Calculations on an In atom (neighbours O at 2.05, 2.07, 2.13, 2.29 and 2.45 Å; nearest metal Zn at 3.17 Å; 2.66 Å from the defect) at an O vacancy holding two H (charge +1; as two H on metals; the missing O was bonded to 1 Ga and 3 Zn; nearest metals Zn at 1.8 Å, Zn at 1.9 Å, Zn at 2.6 Å, Ga at 3.1 Å and In at 3.4 Å) in amorphous InGaZnO4 with LAK on r²SCAN geometries (remark: a learned potential made the glass; the structure isn't a minimum in HSE06; this form is never the stable one in HSE06) yield a net s spin on the atom (in its PAW sphere) of -0.003 electrons, a net p spin on the atom (in its PAW sphere) of -0.004 electrons and a net d spin on the atom (in its PAW sphere) of -0.001 electrons.
Calculations on a Zn atom (neighbours O at 1.91, 1.92 and 2.00 Å; nearest metal Zn at 3.00 Å; 2.01 Å from the defect) at an O vacancy (charge +1; the missing O was bonded to 1 In and 3 Zn; nearest metals Zn at 1.9 Å, Zn at 2.0 Å, Zn at 2.4 Å, In at 2.6 Å and Zn at 3.1 Å) in amorphous indium zinc oxide with an atomic In:Zn ratio of 1:3 with LAK on r²SCAN geometries (remark: a learned potential made the glass; it may ionize in a larger cell; this form is never the stable one in HSE06) yield a net s spin on the atom (in its PAW sphere) of 0.030 electrons, a net p spin on the atom (in its PAW sphere) of 0.035 electrons and a net d spin on the atom (in its PAW sphere) of 0.008 electrons.
With r²SCAN, we obtain for a Ga atom (neighbours O at 1.81, 1.82 and 1.90 Å; nearest metal Zn at 2.78 Å; 1.78 Å from the defect) with the most spin in its sphere at an O vacancy (charge +1; the missing O was bonded to 1 In, 2 Ga and 1 Zn; nearest metals Ga at 1.8 Å, In at 1.9 Å, Ga at 2.1 Å, Zn at 2.5 Å and Zn at 3.5 Å) in a-In–Ga–Zn–O with cation ratio In:Ga:Zn = 1:2:1 (remark: a learned potential made the glass; this form is never the stable one in HSE06) a net s spin on the atom (in its PAW sphere) of 0.051 electrons, a net p spin on the atom (in its PAW sphere) of 0.089 electrons and a net d spin on the atom (in its PAW sphere) of 0.019 electrons.
With HSE06 on r²SCAN geometries, we obtain for an O atom (neighbours Ga at 1.89 Å (which has 4 O), Ga at 2.05 Å (5 O); H at 1.005 Å; 1.01 Å from the defect) at interstitial H (charge 0; as a hydroxyl; nearest metals Ga at 2.1 Å, Ga at 2.4 Å, Ga at 2.6 Å, Ga at 2.9 Å and Ga at 3.4 Å) in a-Ga2O3 (remark: a learned potential made the glass; this form is never the stable one in HSE06) a net s spin on the atom (in its PAW sphere) of 0.011 electrons and a net p spin on the atom (in its PAW sphere) of 0.071 electrons.
Calculations on a Ga atom (neighbours O at 1.91, 1.92, 1.94, 1.99, 2.11 and 2.26 Å; nearest metal Ga at 3.08 Å; 4.85 Å from the defect) at an O vacancy (charge +1; the missing O was bonded to 1 In, 2 Ga and 1 Zn; nearest metals Ga at 1.7 Å, Zn at 2.0 Å, Ga at 2.3 Å, In at 2.4 Å and Ga at 3.5 Å) in a-In–Ga–Zn–O with cation ratio In:Ga:Zn = 1:4:1 with r²SCAN (remark: a learned potential made the glass; this form is never the stable one in HSE06) yield a net s spin on the atom (in its PAW sphere) of 0.002 electrons, a net p spin on the atom (in its PAW sphere) of 0.001 electrons and a net d spin on the atom (in its PAW sphere) of 0.001 electrons.
With HSE06 on r²SCAN geometries, we obtain for an In atom (neighbours O at 2.10, 2.19, 2.24, 2.26 and 2.60 Å; nearest metal Ga at 2.99 Å; 2.18 Å from the defect) at an O vacancy holding one H (charge 0; as H on metal; the missing O was bonded to 1 In and 3 Ga; nearest metals Ga at 1.7 Å, In at 2.2 Å, Ga at 2.3 Å, Ga at 2.4 Å and Ga at 3.0 Å) in a-In–Ga–Zn–O with cation ratio In:Ga:Zn = 1:3:2 (remark: a learned potential made the glass; this form is never the stable one in HSE06) a net s spin on the atom (in its PAW sphere) of 0.062 electrons, a net p spin on the atom (in its PAW sphere) of 0.053 electrons and a net d spin on the atom (in its PAW sphere) of 0.012 electrons.
With LAK on r²SCAN geometries, we obtain for an H atom (neighbours Ga at 1.61 Å (which has 3 O), Zn at 1.86 Å (3 O); nearest O at 2.63 and 2.66 Å) at an O vacancy holding one H (charge 0; as H on metal; the missing O was bonded to 2 Ga and 2 Zn; nearest metals Ga at 1.8 Å, Ga at 1.8 Å, Zn at 2.3 Å, Zn at 2.3 Å and Zn at 3.5 Å) in amorphous gallium zinc oxide with an atomic Ga:Zn ratio of 1:1 (remark: a learned potential made the glass; this form is never the stable one in HSE06) a net s spin on the atom (in its PAW sphere) of 0.020 electrons.
Calculations on a Zn atom (neighbours O at 1.96, 1.99, 2.00, 2.08 and 2.19 Å; nearest metal Ga at 2.79 Å; 4.41 Å from the defect) at interstitial H (charge 0; as H on metal; nearest metals Zn at 1.7 Å, Zn at 1.8 Å, Zn at 2.1 Å, Ga at 3.3 Å and Ga at 3.5 Å) in amorphous gallium zinc oxide with an atomic Ga:Zn ratio of 2:1 with r²SCAN (remark: a learned potential made the glass; this form is never the stable one in HSE06) yield a net s spin on the atom (in its PAW sphere) of -0.006 electrons, a net p spin on the atom (in its PAW sphere) of -0.004 electrons and a net d spin on the atom (in its PAW sphere) of 0.049 electrons.
Calculations on an In atom (neighbours O at 2.01, 2.07 and 2.17 Å; nearest metal Zn at 3.36 Å; 1.79 Å from the defect) with the most spin in its sphere at an O vacancy (charge +1; the missing O was bonded to 3 In; nearest metals In at 1.8 Å, In at 2.0 Å, In at 2.2 Å, In at 3.6 Å and In at 3.6 Å) in amorphous indium zinc oxide with an atomic In:Zn ratio of 5:1 with HSE06 on r²SCAN geometries (remark: a learned potential made the glass; this form is never the stable one in HSE06) yield a net s spin on the atom (in its PAW sphere) of 0.099 electrons, a net p spin on the atom (in its PAW sphere) of 0.083 electrons and a net d spin on the atom (in its PAW sphere) of 0.005 electrons.
With r²SCAN, we obtain for a Zn atom (neighbours O at 1.90, 1.98, 1.98 and 2.05 Å; nearest metal Zn at 2.93 Å; 2.38 Å from the defect) at interstitial H (charge 0; as H on metal; nearest metals Zn at 1.8 Å, Zn at 2.4 Å, Zn at 2.4 Å, Zn at 2.7 Å and Zn at 3.1 Å) in amorphous In-Ga-Zn oxide (In:Ga:Zn = 1:1:2) (remark: a learned potential made the glass; this form is never the stable one in HSE06) a net s spin on the atom (in its PAW sphere) of -0.003 electrons, a net p spin on the atom (in its PAW sphere) of -0.003 electrons and a net d spin on the atom (in its PAW sphere) of 0.014 electrons.
With r²SCAN, we obtain for an O atom (neighbours Zn at 1.92 Å (which has 4 O), Zn at 2.07 Å (5 O), In at 2.15 Å (5 O), In at 2.24 Å (6 O); 2.36 Å from the defect) with the most spin in its sphere at interstitial H (charge 0; as H on metal; nearest metals Zn at 1.7 Å, In at 1.9 Å, In at 2.8 Å, Zn at 2.9 Å and Zn at 3.0 Å) in amorphous In-Ga-Zn oxide (In:Ga:Zn = 3:1:2) (remark: a learned potential made the glass; the structure isn't a minimum in HSE06; this form is never the stable one in HSE06) a net s spin on the atom (in its PAW sphere) of 0.003 electrons and a net p spin on the atom (in its PAW sphere) of 0.158 electrons.
Calculations on a Ga atom (neighbours O at 1.82, 1.83 and 1.85 Å; H at 1.61 Å; nearest metal Ga at 3.18 Å; 1.61 Å from the defect) at an O vacancy holding one H (charge 0; as H on metal; the missing O was bonded to 3 Ga; nearest metals Ga at 1.8 Å, In at 2.0 Å, Ga at 2.7 Å, Ga at 3.3 Å and Ga at 3.4 Å) in amorphous indium gallium oxide with an atomic In:Ga ratio of 1:1 with r²SCAN (remark: a learned potential made the glass; this form is never the stable one in HSE06) yield a net s spin on the atom (in its PAW sphere) of 0.002 electrons, a net p spin on the atom (in its PAW sphere) of 0.004 electrons and a net d spin on the atom (in its PAW sphere) of 0.001 electrons.
With HSE06 on r²SCAN geometries, we obtain for an In atom (neighbours O at 2.07, 2.15, 2.21, 2.23, 2.23 and 2.25 Å; nearest metal Zn at 3.02 Å; 4.19 Å from the defect) at interstitial H (charge 0; as H on metal; nearest metals Zn at 1.7 Å, Zn at 2.8 Å, Ga at 2.9 Å, In at 3.2 Å and In at 3.3 Å) in amorphous In-Ga-Zn oxide (In:Ga:Zn = 2:1:2) (remark: a learned potential made the glass; the structure isn't a minimum in HSE06; this form is never the stable one in HSE06) a net s spin on the atom (in its PAW sphere) of -0.001 electrons, a net p spin on the atom (in its PAW sphere) of 0.000 electrons and a net d spin on the atom (in its PAW sphere) of 0.000 electrons.
Calculations on an In atom (neighbours O at 2.02, 2.06, 2.14, 2.17 and 2.19 Å; nearest metal Ga at 3.07 Å; 2.64 Å from the defect) at an O vacancy (charge +1; the missing O was bonded to 1 In, 1 Ga and 2 Zn; nearest metals Ga at 1.7 Å, Zn at 1.8 Å, Zn at 2.0 Å, In at 2.6 Å and Zn at 3.3 Å) in a-In–Ga–Zn–O with cation ratio In:Ga:Zn = 5:1:6 with HSE06 on r²SCAN geometries (remark: a learned potential made the glass; this form is never the stable one in HSE06) yield a net s spin on the atom (in its PAW sphere) of -0.002 electrons, a net p spin on the atom (in its PAW sphere) of -0.001 electrons and a net d spin on the atom (in its PAW sphere) of 0.002 electrons.
With r²SCAN, we obtain for an In atom (neighbours O at 2.08, 2.10, 2.12 and 2.14 Å; nearest metal Ga at 2.99 Å; 1.84 Å from the defect) at an O vacancy holding one H (charge 0; as H on metal; the missing O was bonded to 3 In and 1 Zn; nearest metals Ga at 1.7 Å, In at 1.8 Å, In at 2.3 Å, Zn at 2.9 Å and In at 3.6 Å) in a-In–Ga–Zn–O with cation ratio In:Ga:Zn = 2:1:1 (remark: a learned potential made the glass; this form is never the stable one in HSE06) a net s spin on the atom (in its PAW sphere) of 0.018 electrons, a net p spin on the atom (in its PAW sphere) of 0.018 electrons and a net d spin on the atom (in its PAW sphere) of 0.010 electrons.
Calculations on an In atom (neighbours O at 2.13, 2.17, 2.17, 2.22, 2.24 and 2.38 Å; nearest metal Zn at 2.80 Å; 3.72 Å from the defect) at an O vacancy holding one H (charge 0; as H on metal; the missing O was bonded to 3 In and 1 Zn; nearest metals Zn at 1.6 Å, In at 2.1 Å, In at 2.2 Å, In at 3.6 Å and In at 3.6 Å) in a-In–Ga–Zn–O with cation ratio In:Ga:Zn = 4:1:1 with r²SCAN (remark: a learned potential made the glass; this form is never the stable one in HSE06) yield a net s spin on the atom (in its PAW sphere) of 0.002 electrons, a net p spin on the atom (in its PAW sphere) of 0.001 electrons and a net d spin on the atom (in its PAW sphere) of 0.001 electrons.